## a 5-layer stack of BN in Ab Ca Bc Ab Ba stacking, sites lettered from the bottom, anions in capitals
rev-vdW-DF2 results
remark: not checked against measurements
lattice constant (fixed at the lone layer's): 2.509 Å
interlayer binding energy (per interface): 21.28 meV/Å²
electrostatic potential step (vacuum above minus below): -421.2 mV
out-of-plane 2D polarization (positive upward): -3.729 pC/m